First-principles data

reaction Ru(CH2CHCH2)2(cod)* + O* → Ru(CH2CHCH2)(CH2CHCH)(cod)* + OH* on Ru(0001), cod: 1,5-cyclooctadiene by rev-vdW-DF2 (remark: this method puts whole depositions too far uphill) → reaction energy for separately adsorbed reactants and products -1.85 eV
orthorhombic antipolar ZrO2 (space group No. 61, Pbca) containing aluminum on 6.25% of its cation sites and charge-balancing oxygen vacancies on 1.56% of its O sites, polar-phase (111) in-plane lattice, ε_∥ = +3%, this phase in its lowest-energy epitaxial orientation, single quasirandom Zr30Al2O63 supercell by HSE06 on r2SCAN+rVV10 geometries (remark: not checked against measurements) → energy relative to the monoclinic film 76.8 meV per formula unit
amorphous Ga-Zn mixed oxide with a molar Ga-to-Zn ratio of 1:5, O atom (bonded to 4 Zn at 1.94 to 2.06 Å), quenched structure 1, no defects by HSE06 on r2SCAN geometries (remark: such values missed their lab check; a learned potential made the glass) → C_Q (e²qQ/h) of ¹⁷O -2.85 MHz
cubic scandium trialuminide (Pm-3m, cubic), chlorine diffusing interstitially, highest saddle point for 3D diffusion, Cl coordinated by 3 Al and 2 Sc, host Al displaced from lattice sites by r²SCAN → lower Cl vibrational frequency ħω normal to the jump path in a rigid host lattice 42 meV, energy ħω of the higher of the two Cl modes transverse to the diffusion path (frozen lattice) 43 meV
gas-phase reaction cyclo[C(CH2CH3)(SiH3)CHCHCHCH] → cyclo[C(SiH3)CHCHCHCH] + C2H5 by RPBE//PBE0-D3(BJ) → reaction enthalpy Δ_rH at T = 298 K 235.9 kJ/mol
ZnCl adsorbed on the Ni(111) surface by rev-vdW-DF2 (remark: this method missed its lab check) → energy of formation from Zn(s), HCl(g) and H2(g) -1.57 eV
TiO2 (anatase, 8 f.u.) with Ca on 1 of the Ti sites and 2 H in interstitial positions, lowest-energy configuration in the search, zero-stress geometry, symmetry P1, a ≤ b along the parent anatase axes, single-domain crystal at constant strain, 0 K by r2SCAN+rVV10 with PBEsol's Born charges and ε∞ (remark: this method missed its lab check; the cell is polar, so this may be a frozen ferroelectric's response) → large-signal permittivity along b over ±1 MV/cm 41.8, change in b-axis polarization from 0 to 1 MV/cm, for the stiffer sign of the field 3.53 μC/cm², ESD at 1 MV/cm along b (stiffer bias polarity) 1.73 J/cm³, P_ind along b at 1 MV/cm (softer field polarity) 3.69 μC/cm², stored energy density at 1 MV/cm along the b axis for the softer field polarity 1.84 J/cm³
3C-SiC (F-43m), vacancy of Si, 3C polytype, charge +1, spin 1/2, about C2v symmetry, nucleus: Si with 4 C at 1.87 to 1.90 Å, 3.72 Å from the atom with the most spin, mean of 2 alike by PBEsol on HSE06 geometries (remark: a lower, rearranged state exists; the state is in doubt; may be spin-contaminated; the isotropic part lacks core polarization) → isotropic ²⁹Si hyperfine parameter A_iso -3.17 MHz, ²⁹Si anisotropic HFCC A_aniso (A∥ = A_iso + 2A_aniso) -0.41 MHz
low-density a-InGaZnO4 (ρ = 4.75 g/cm³), O atom (bonded to 1 In, 1 Ga and 1 Zn; 3.62 Å from the defect) at an O vacancy holding one H (charge +1; as H on metal; the missing O was bonded to 3 In; nearest metals In at 2.2 Å, In at 2.2 Å, In at 3.0 Å, Zn at 3.2 Å and In at 3.7 Å) by r²SCAN (remark: not checked against measurements; a learned potential made the glass; without the cell's charged background, about 0.2 eV higher per unit of positive charge; with the core hole its sign may differ) → ΔE_B(O 1s, initial state) with respect to the pristine-film O average 0.41 eV, O 1s binding energy shift in the initial-state approximation, relative to the same atom without the defect 0.07 eV
Si–N bond cleavage in Si(CH3)(NH2)2-NHSiH3 (a cluster model of SiCN) by HF together with H3O⁺ in aqueous solution, reactants plus 3 explicit H2O, preformed etchant complex conc. 1 M, associative mechanism by ωB97M-V/SMD//B3LYP-D4 (remark: this method missed its lab check) → electronic energy of INT3 (adduct) relative to the separated reactants -167.1 kJ/mol, electronic energy of the exit-channel complex relative to the separated-reactant asymptote -230.3 kJ/mol
freestanding ZrO2 membrane with (100) faces and 10 cation layers, derived from the tetragonal P42/nmc polymorph, Miller indices referred to a 3.6 × 3.6 × 5.2 Å cell, clean surface by r2SCAN+rVV10 (remark: not checked against measurements; it may have no barrier to the lower form; only metastable) → average surface M–O_2c bond length 2.06 Å, average Bader charge of surface O_2c -1.26 e, average surface M–O_3c bond length 2.17 Å, average Bader charge of surface O_3c -1.31 e
Si–O bond cleavage in SiF3-OSi(OH)F2 (a cluster model of SiO2) by HF together with H3O⁺ in aqueous solution, reactants plus 3 explicit H2O, preformed etchant complex conc. 1 M, associative mechanism by ωB97M-V/SMD//B3LYP-D4 (remark: this method missed its lab check) → ΔG of the reactant complex vs. separated reactants (25 °C) 26.2 kJ/mol, G_rel of the 1st TS (forming Si–F bond, 25 °C, zero at separated reactants) 40.4 kJ/mol, free energy of intermediate 1 (adduct) at 25 °C with respect to the separated reactants 14.3 kJ/mol, Gibbs energy of the Si–O bond-forming transition state (TS2) at 25 °C measured from the reactants at infinite separation 30.5 kJ/mol, free energy of intermediate 2 (an adduct) with respect to the isolated reactants at 25 °C 20.3 kJ/mol, Int3 adduct free energy vs. free reactants (25 °C) 24.5 kJ/mol
one Nb atom on a perfect, vacancy-free 1T-SnS2 ML sheet (freestanding) by rev-vdW-DF2 on r2SCAN+rVV10 geometries (remark: not checked against measurements; may not be converged; a trap on the path costs more to leave; assumes that the spin changes freely) → penetration barrier through the sheet from the landing site 1.16 eV
silicon-I, pair made of an interstitial carbon atom and tin on a lattice site, charge -1, spin 1/2, about Cs symmetry, nucleus: Si with 1 C at 1.76 Å and 2 Si at 2.29 Å, with the most spin by HSE (remark: probably depends on the cell's size) → atomic spin population (Voronoi partitioning) 0.331 electrons, atomic s spin population ρ_s (PAW sphere) 0.018 electrons, p contribution to the site's PAW-sphere spin magnetisation 0.109 electrons, integrated d spin density inside the atomic PAW sphere 0.002 electrons
bulk crystalline GaF3 (R-3c), etch reaction GaF3(s) + Hacac(g) → GaF2(acac)(g) + HF(g) by RPBE//r2SCAN+rVV10 (remark: only r2SCAN+rVV10 has a lab check's verdict) → energy change of the overall reaction per etched atom 0.41 eV
amorphous Si2N2O (1.7 NH2/nm², 3.4 OH/nm², 3.4 NH/nm²), reaction N-H* + GeCl4 → N-GeCl3* + HCl, 10 Pa gas pressure, 1.18 nm² cell by transition-state theory on HSE06-D3(BJ)//r2SCAN+rVV10 (remark: r2SCAN+rVV10 missed its lab check on sticking probabilities; its edge-sharing tetrahedra may be unusually reactive; one patch of a glass that a learned potential made; the slab has a lower form) → log10 of the reverse rate constant in s⁻¹ at 250 °C 6.9, log10 of the fraction of impinging molecules that react at 250 °C -4.5
zinc-blende-type GaN alloyed with Zn and Nb at cation fractions of 25% and 12.5%, respectively, no applied stress, one SQS realization with cell contents Ga30Zn12Nb6N48 by r2SCAN+rVV10 → cell volume per cation 23.67 Å³
one C atom on free-standing graphene with a single C vacancy by r2SCAN+rVV10 (remark: barely checked against measurements) → adsorption energy E_ads at the most favourable site (referenced to the free atom, positive means bound) 15.54 eV
near-interface C_Si in SiO2/4H-SiC (polar faces), 0.8 Å into the 4H-SiC from interface 1, the Si face, (0001), of 4H-SiC against SiO2, at a site bonded to 3 C + 1 O by r²SCAN (remark: one site in one model; one charge is only metastable; not converged with the cell's size; the same calculation in HSE06 missed its lab check) → -1/-2 CTL referenced to the 4H-SiC VBM 2.61 eV
aqueous-phase conversion of [W(OH)3(H2O)3]⁺ to [W(OH)4(H2O)2] with release of H⁺ by r2SCAN-D4/SMD//B3LYP-D4 with 12 explicit outer waters (remark: the same calculation in ωB97M-V/SMD missed its lab check; the method's mean absolute error on like measurements is 2.6 log units) → dissociation constant (pKa, 25 °C) 2.8
beta-silicon nitride (P6_3/m, hexagonal), pair made of the nitrogen vacancy and a substitutional magnesium impurity at the silicon site, charge +1, Cs symmetry, local vibrational mode: the highest of 2, mostly of atoms other than the defect's Mg by RPBE at r2SCAN's lattice → harmonic wavenumber 1190 cm-1
clean (001) face of TiSi2 in the C54 structure, surface Ti atom (bonded to 8 Si, and to Cl of the adsorbate; 0.1 Å above the adsorbate-free surface's top heavy atom; one of 2 alike) beside reacted Cl2 (split into 2 × Cl (on Ti)), coverage = 0.64/nm2 by RPBE ΔSCF on r2SCAN+rVV10 geometries (remark: its lab check passed, but had no case like this; the thin slab distorts; the surface is metastable, as it has a lower form; its calibration, in a metal, may not carry over; other products may be lower) → Ti 2p3/2 core-level binding energy relative to E_F (calibrated against one experimental peak) 454.27 eV
wurtzite AlN with 8.33% B on the cation sublattice, 0 GPa, Al44B4N48 quasirandom supercell, single configuration, one polar domain by LDA (remark: the same calculation in r2SCAN+rVV10 missed its lab check) → piezoelectric tensor component d33 5.5 pm/V, piezoelectric tensor component d31 -2.3 pm/V, piezoelectric tensor component d15 -2.6 pm/V, clamped-film piezoelectric coefficient d33,f along c 4.10 pm/V
the gas-phase reaction AlH2(CH3O) → AlH3 + HCHO by PBE0-D3(BJ) (remark: the same calculation in ωB97M-V missed its lab check on main-group barriers; the saddle lies below the separated products) → ΔH‡(298 K), single step 182.9 kJ/mol, S(TS) − S(reactants) at 298 K and 1 bar, single step -4 J/(mol K)
gas-phase dissociative electron attachment e⁻ + Ti(NEtMe)2 → Ti(NEtMe)⁻ + NEtMe by PBE0-D3(BJ)//ωB97X-D3(BJ) (remark: not checked against measurements) → thermodynamic threshold energy at 0 K 2.90 eV
one Ag atom on free-standing monolayer 1H-MoSe2 with two neighbouring empty Se columns, where it lands, in a periodic sheet of 77 atoms by HSE06+rVV10 on r2SCAN+rVV10 geometries → energy of the highest occupied state referenced to the atom-side vacuum level -5.52 eV, E_LUMO vs. vacuum level on the side with the atom -4.77 eV
Si-O cleavage by aqueous HF/CH3COOH in a Si(OSiH3)(OH)2-OSiH3 cluster representing SiO2, reactants plus 3 explicit H2O, preformed etchant complex conc. 1 M, associative mechanism by ωB97M-V/SMD//B3LYP-D4 (remark: this method missed its lab check; in ωB97M-V/SMD it lies below a neighboring minimum, so is no barrier from that side) → Gibbs free energy of the second transition state (H transfer) relative to the separated reactants at 25 °C 36.4 kJ/mol, Gibbs free energy change from the isolated reactants to transition state 3 (silicon–oxygen bond scission) at 25 °C 32.3 kJ/mol
baddeleyite-type hafnium oxide, interstitial carbon atom, charge -1, spin 1/2, about C1 symmetry, nucleus: Hf with 7 O at 2.04 to 2.28 Å and 1 C at 2.51 Å, 2.51 Å from the atom with the most spin by r2SCAN on HSE06 geometries (remark: this charge is never the stable one) → atomic spin population (Voronoi partitioning) 0.072 electrons
TiN(100) (clean surface), surface Ti atom (bonded to 5 N, and to N of the adsorbate; 0.1 Å below the adsorbate-free surface's top heavy atom) beside intact adsorbed SiMe3(NMe2), coverage = 0.86/nm2 by RPBE ΔSCF on r2SCAN+rVV10 geometries (remark: its lab check passed, but had no case like this; its calibration, in a metal, may not carry over) → Ti 2p3/2 core-level binding energy relative to E_F (calibrated against one experimental peak) 454.89 eV
tetragonal (P42/nmc) Hf0.25Zr0.75O2 with uncompensated vacancies on 1.56% of the O sites, stress-free, one quasi-random Zr24Hf8O63 cell by r²SCAN (remark: not checked against measurements) → shortest axis of the pseudocubic unit cell 5.082 Å, second-longest pseudocubic lattice parameter 5.082 Å, longest pseudocubic lattice constant 5.215 Å
aqueous [MoO2Cl2(OH)]²⁻, trigonal bipyramidal, doublet by ωB97M-V/SMD//B3LYP-D4 with no outer waters → IAO-derived charge on the molybdenum atom 1.56 e, average IAO charge per Cl ligand -0.65 e, intrinsic atomic orbital (IAO) charge of the hydroxo ligand -0.57 e, mean q_IAO per oxo ligand -0.84 e, highest IAO charge on any H atom 0.375 e, Mo spin population 0.86
Si0.5Ge0.5(100)-(2×1), with one F on each dimer atom, etch step (*Ge)2SiF2 + H(g) → (*Ge)SiHF2 + *Ge• (H• breaking the Si-Ge back bond, from the Si side; once the site has reacted with 1 F2), at a site where one Si atom starts bonded to F at 1.58, F at 1.59, Ge at 2.37, Ge at 2.37 Å, 1.22 nm² cell by r2SCAN+rVV10 (remark: this method missed its lab check on barriers; no saddle was found; one random arrangement of the alloy; semilocal DFT tends to lower or remove radicals' barriers) → barrier height measured from the initial state of the reaction path 0.00 eV